Q: What does r2SCAN meta-GGA give for substitutional lithium (LiGe) in diamond-cubic Ge (net charge: -1, number of unpaired electrons: 2) (remark: rough, as its electronic state depends on the k-points)?
A: The Li displacement from the ideal lattice site is 0.04 Å.

Task: estimate the r2SCAN meta-GGA result for a substitutional lithium impurity at the aluminum site (LiAl) in 2H-AlN (charge state 0, 2 unpaired spins) (remark: rough, as its electronic state depends on the k-points).
Answer: Li displacement from the ideal lattice site 0.18 Å